Computed values

4H polytype of SiC containing 10^20.5 Al dopant atoms/cm³ after 2200 °C growth in a 10^−1 bar hydrogen ambient with anion share 1 followed by annealing at 1200 °C by VASP (PBEsol with hybrid band edges) (remark: hydrogen from H2 or its compound with the anion, whichever gives it the lower chemical potential) => log10 p (cm^-3) 18.20, acceptor level above the valence band maximum 0.354 eV, log10 concentration at the solubility limit (at./cm³) 20.36, supersaturation Δμ 0.116 eV